## otherwise clean Si(001)-2×1, strained by +1.5% in its plane, reaction SiH2* → SiH* + H* (decomposition of an adsorbed fragment; the group's H moves to a surface Si atom that is two bonds from its site) bridging the two atoms of one dimer (Si and Si), 2.44 nm² cell
rev-vdW-DF2//r²SCAN+rVV10 results
remark: r2SCAN+rVV10 missed its lab check on barriers; the path was followed in a higher electronic state
activation barrier: 1.14 eV
reverse barrier: 1.00 eV